* Si2H6* → 2 SiH3* on Br-precovered Mo(321) (6.3 Br/nm²), simulation cell of 1.11 nm² in the surface plane: harmonic transition-state theory on rev-vdW-DF2 (remark: this method missed its lab check on clean surfaces' barriers; the barrier may be far too high, as the path may not begin at the reactant's lowest pose; the layer rearranges into a higher form than its reference, and a lower one may exist; only an estimate, as no saddle converged) log10 of the reaction probability per collision from the gas (300 °C, if the layer doesn't block it) -1.8
* W(110) (clean surface), surface W atom (bonded to 10 W, and to W of the adsorbate; level with the adsorbate-free surface's top heavy atom; one of 2 alike) beside reacted WOCl4 (split into ClOW (on W) and 3 × Cl (on W)), adsorbed at an areal density of 0.88/nm²: PBEsol ΔSCF on r2SCAN+rVV10 geometries (remark: its lab check passed, but had no case like this; other products may be lower) core-level W 4f7/2 binding energy (from the Fermi level, calibrated to one measured line) 31.03 eV, core-level W 4f7/2 binding-energy shift (relative to the substrate's own line) -0.36 eV
* 4H-carborundum, chlorine-aluminum pair (Cl_C–Al_Si), 4H polytype, charge +1, spin 1/2, on the hexagonal site of C and the hexagonal site of Si, about Cs symmetry, nucleus: Si with 4 C at 1.88 to 1.90 Å and 1 Si at 2.62 Å, 2.62 Å from the atom with the most spin, mean of 2 alike: HSE06 (remark: the isotropic part lacks core polarization) isotropic ²⁹Si hyperfine coupling a -25.9 MHz, axial ²⁹Si hyperfine coupling b (A∥ = a + 2b) -1.07 MHz
* α-cristobalite SiO2(101) with a single-silanol density of 4.9 nm⁻², reaction O-Sn(OMe)3* + NH3 → O-Sn(NH2)(OMe)2* + MeOH (co-reactant's ligand exchange; following O-H* + Sn(OMe)4 → O-Sn(OMe)3* + MeOH; the grafted Sn is bonded to one O and one OH of the surface), periodic cell with a 1.63 nm² cross section: transition-state theory on RPBE//r2SCAN+rVV10 (remark: r2SCAN+rVV10 missed its lab check on barriers; the products lie above the transition state) log10 of the rate of crossing the barrier in s⁻¹ (from the gas at 1 Torr, per free site, 300 °C) 2.5, log10 of the rate of crossing the barrier in s⁻¹ (from the gas at 1 Torr, per free site, 400 °C) 2.4, log10 of the rate constant of crossing the barrier in s⁻¹ (from the adsorbed state, 100 °C) 8.4, log10 of the rate constant of crossing the barrier in s⁻¹ (from the adsorbed state, 200 °C) 9.3, log10 of the rate constant of crossing the barrier in s⁻¹ (from the adsorbed state, 300 °C) 10.0, log10 of the rate constant of crossing the barrier in s⁻¹ (from the adsorbed state, 400 °C) 10.4
* Si3N4 (amorphous, surface NH2: 4.3 nm⁻², surface NH: 4.3 nm⁻²), etch step (*N)2Si(OH)2 + H2O(g) + H2O(g) → (*N)Si(OH)3 + *NH + H2O(g) (H2O breaking the Si-N back bond, with a second H2O as the proton's relay; once the site has reacted with 1 H2O), cleavage of the 1.75 Å bond of the Si initially coordinated by O at 1.63 and 1.66 Å and N at 1.75 and 1.79 Å, cell area 1.16 nm²: HSE06-D3(BJ)//r2SCAN+rVV10 (remark: one patch of a glass that a learned potential made; one site of one small amorphous model; the surface is metastable, as it has a lower form) calculated gap of the thin slab with its surface states (before the step) 4.63 eV, highest occupied level of the slab (before the step, relative to vacuum) -5.60 eV, lowest unoccupied level of the slab (before the step, relative to vacuum) -0.97 eV
* pristine (010) facet of β-phase Ga2O3, C atom (in C4H10Ga; bonded to 3 H and C; 3.0 Å above the adsorbate-free surface's top heavy atom) of reacted GaEt3 (split into C4H10Ga (on O) and C2H5 (on Ga)), adsorbed at an areal density of 0.73/nm²: r2SCAN ΔSCF on r2SCAN+rVV10 geometries (remark: not checked against measurements; the surface is metastable, as it has a lower form; other products may be lower) core-level C 1s binding-energy shift (relative to C bonded to 3 H and C in gaseous GaEt3) 0.42 eV, initial-state part of the C 1s shift (relative to C bonded to 3 H and C in gaseous GaEt3) 1.35 eV, final-state (screening) part of the C 1s shift (relative to C bonded to 3 H and C in gaseous GaEt3) -0.93 eV
* CH3CH2CHC* → CH3CHCHC* + H* on Al/Ru-terminated RuAl(110): RPBE//rev-vdW-DF2 activation barrier from the adsorbed reactant 0.80 eV
* gallium zinc oxide (amorphous, 1 Ga per 1 Zn), Ga atom (bonded to 4 O; 3.26 Å from the defect) at an O vacancy holding one H (charge -1; as H on metal; the missing O was bonded to 2 Ga and 1 Zn; nearest metals Zn at 1.7 Å, Ga at 1.7 Å, Ga at 2.1 Å, Zn at 3.4 Å and Ga at 3.5 Å): HSE06 on r2SCAN geometries (remark: such values missed their lab check; a learned potential made the glass; metals trap two of the electrons) quadrupole coupling C_Q of ⁷¹Ga -18.3 MHz